{"compound": "thermal Pt ALD on Pt(111) (Pt(acac)2 + N2O)", "system": "doses: 10 Pa for 2 s then 100 Pa for 10 s, with 5 s purges, acac: acetylacetonate", "method": "a mean-field microkinetic model on rev-vdW-DF2 (worse than guessing on published processes)", "remark": "this model missed its lab check; the model has no sink for the precursor's carbon, so any that stays limits growth; self-limited growth, with solid C favoured", "net Pt deposition per ALD cycle at 200 °C [atoms/nm²]": 0.16, "net Pt deposition per ALD cycle at 300 °C [atoms/nm²]": 1.5, "net Pt deposition per ALD cycle at 400 °C [atoms/nm²]": 1.1}